| Crystal | Space group | Case | Method | Remark | Result |
|---|---|---|---|---|---|
| Sr₄Zn₃Si | Pmm2 | Ga_Zn center (site 1 of 3), 1 out of 12 | DFT (PBEsol) | - | ΔE_sub -0.5 eV |
| SrCaAg | I4mm | - | rMS-RPBEl | - | density of electronic states g(E) within roughly 0.4 eV on either side of the Fermi level 0.849 states/eV per atom |
| Rh₃CuAl₂ | P4/mmm | Si_Al center, 1 out of 8 | HSE12s | - | density of electronic states g(E) within roughly 0.4 eV on either side of the Fermi level 0.294 states/eV per atom |
| SrPb2F6 | Immm | - | rSCAN | - | calculated largest spacing between adjacent energy levels near the Fermi level 4.956 eV; calculated energy of the lowest unoccupied state relative to the highest occupied state 4.956 eV |
| Sc₄TiIn₅ | P4/mmm | - | DFT (PBEsol) | doubtful: two programs disagree under PBEsol | density of electronic states g(E) within roughly 0.2 eV on either side of the Fermi level 0.741 states/eV per atom |
| ScIn₂Al₂N₅ | Cm | neutral Sc_Al center (site 2 of 2), 30-atom supercell | DFT (r2SCAN) | - | average outward breathing displacement of the defect's nearest neighbours 0.091 Å; maximum change in position of a host atom 0.127 Å |
| AgAuAl₂O₄ | C2/m | - | SevenNet-l3i5 (machine-learned potential) | - | bulk elastic modulus 162 GPa |
| Mg7Ga4 | P-6m2 | neutral Mg interstitial, 33-atom cell | HLE17 | - | density of electronic states g(E) within roughly 0.4 eV on either side of the Fermi level 0.327 states/eV per atom |
| InSb2Se4 | C2/m | - | MS1 | - | calculated band gap 0.0 eV |
| CsMgInAs₂ | C2/m | neutral V_Cs center, pure-element reservoirs, 30-atom supercell | hybrid DFT (HSE06) | doubtful: it includes the strain energy of another functional's geometry | E_f 2.7 eV |
| Sc₄Sb₃S | Cmmm | - | hybrid DFT (HSE06) | - | atomic volume 23 Å³/atom |
| YScCO | C2/m | - | DFT (PBEsol) | - | atomic volume 15 Å³/atom |
| WCo₃Ni₄ | I4/mmm | Fe_Co center (next to 4 Co and 8 Ni), 1 out of 12 | r2SCAN+rVV10 | - | density of electronic states g(E) within roughly 0.4 eV on either side of the Fermi level 0.777 states/eV per atom; spin polarization near E_F -41.40 %; total spin moment per cell 27.42 μB; largest on-site spin moment 3.186 μB |
| HfNi₂Si₂ | I4/mmm | - | DFT (r2SCAN) | - | lattice parameter a 3.723 Å; cell parameter along the c axis 9.626 Å |
| Y4Ir7Ge6 | Im-3m | neutral Ge vacancy, 34-atom cell, from the pure elements | PET-OMat-S (machine-learned potential) | - | E_f 2.7 eV |
| Y₃NiAl₃ | P1̄ | neutral Niᵢ center, 28-atom supercell | DFT (r2SCAN) | - | density of electronic states g(E) within roughly 0.4 eV on either side of the Fermi level 0.755 states/eV per atom |